Calculated properties

binary-encounter-Bethe (BEB) theory on G0W0 levels//ωB97X-D3(BJ) gives gaseous SiF3(OtBu) (name: (tert-butoxy)trifluorosilane) (remark: not checked against measurements) an electron-impact TICS at 12 eV of 0.0303 Å², an electron-impact TICS at 15 eV of 0.776 Å², an electron-impact TICS at 20 eV of 3.90 Å², an electron-impact TICS at 30 eV of 9.74 Å², an electron-impact TICS at 50 eV of 15.4 Å² and an electron-impact TICS at 70 eV of 17.2 Å².

binary-encounter-Bethe (BEB) theory on G0W0 levels//ωB97X-D3(BJ) gives gaseous Si(OMe)3(OAc) (name: (acetato)trimethoxysilane) (remark: not checked against measurements) an electron-impact TICS at 12 eV of 0.274 Å², an electron-impact TICS at 15 eV of 1.98 Å², an electron-impact TICS at 20 eV of 6.73 Å², an electron-impact TICS at 30 eV of 14.6 Å², an electron-impact TICS at 50 eV of 21.9 Å² and an electron-impact TICS at 70 eV of 24.1 Å².